A Cl atom (bonded to Si; accepting an H bond from O; one of 2 alike) of intact adsorbed Si2Cl6 on a-HfO₂ functionalized with OH at 6.7 groups/nm² (at a coverage of 0.84/nm²) was studied in PBEsol ΔSCF on r2SCAN+rVV10 geometries (remark: its lab check passed, but had no case like this; one small patch, and a learned potential made the glass; at best metastable, as a reacted form is lower), where its BE(Cl 2p3/2) relative to E_vac of the surface prior to adsorption (single-line experimental calibration) equals 202.69 eV. the reaction ScCp3* → ScCp2* + (Cp)* on Al/Sc-terminated Al3Sc(111) precovered with 2.5 CH3CH(CH2)CH3 per nm² (lateral cell area: 2.03 nm²) was studied in r2SCAN+rVV10//rev-vdW-DF2 (remark: the same calculation in rev-vdW-DF2 missed its lab check on clean surfaces' barriers; the barrier may be too high, as the path starts above the reactants' lowest state; only an estimate, as no saddle converged), where its intrinsic activation energy of the surface step, from the adsorbed reactant equals 0.67 eV.